Simulation summary

| crystal | space group | system | method | result | lab value |
|---|---|---|---|---|---|
| rhombohedral AlGa₃PtNi₃ | R3 | - | DFT-r2SCAN | calculated band-gap energy 0.00 eV | - |
| tetragonal Ba₃Si₄Se | I4/mcm | - | DFT-r2SCAN | net spin moment 0.00 μ_B/atom | - |
| orthorhombic LaGaO3 | Pnma | - | r2SCAN+rVV10 | ΔHf -3.04 eV/atom | - |
| Wadsley–Roth VNb₉O₂₅(1 1 0) surface | - | - | DFT-r2SCAN | surface energy per unit area 0.90 J/m^2 | - |
| Ta3AuC2 | P-3m1 | - | DFT-PBEsol | ΔHf -0.56 eV/atom | - |
| Cs2RuIr3SiAs3 | P1 | (001) surface, slab: large | the study of adsorption in BEEF-vdW (on RPBE's structures) | σ(E_ads) of CO from the BEEF-vdW ensemble 0.18 eV | - |
| orthorhombic Zr₆Mg₂N₉ | Cmc2₁ | - | DFT-r2SCAN | mass per unit volume 5.94 g/cm3; energy above the lowest-energy combination of other phases 17 meV per atom; energy of cohesion 6.46 eV/atom; electronic DOS g(EF) 0.10 per eV per atom | - |
| tetragonal In₂Mg₁₃PbAg₄Te₂₀ | I4̄ | temperature: 300 | Boltzmann equation in PET-MAD, on a structure that the potential relaxed and DFT didn't | direction-averaged lattice thermal conductivity at 300 K from the phonon BTE with a machine-learning interatomic potential 1.92 W/(m K); BTE-calculated κ_latt in the direction of easiest heat flow at 300 K (ML interatomic potential) 1.95 W/(m K); lattice contribution to the thermal conductivity at 300 K, minimized over direction (Boltzmann equation, ML interatomic potential) 1.87 W/(m K); anisotropy factor κ_lat(max)/κ_lat(min) at T = 300 K from the BTE with MLIP force constants 1.04; orientation-averaged phonon thermal conductivity at 300 K excluding phonon-isotope scattering (BTE with MLIP force constants) 1.93 W/(m K); average phonon broadening relative to mode frequency at 300 K from the BTE with a machine-learning force field 1.86 % | - |
| tetragonal LiCaCdBF₈ | I4̄m2 | - | DFT-HSE06 | calculated band-gap energy 7.60 eV | - |
| tetragonal Pb₂W₂V₃ | I4/mmm | - | DFT-r2SCAN | net spin moment 0.00 μ_B/atom | - |
| orthorhombic MoMnO₄(0 1 1) surface | Cmcm | - | DFT-r2SCAN | ionisation energy 5.96 eV | - |
| tetragonal GaAgTe₂ | I4̄2d | - | r2SCAN+rVV10 | mass per unit volume 5.96 g/cm3; energy above the lowest-energy combination of other phases -25 meV per atom; energy of cohesion 3.10 eV/atom | density = 6.08 g/cm³ (chalcopyrite, 298 K), cohesive energy = 2.81 eV per atom (mass spectrometry) |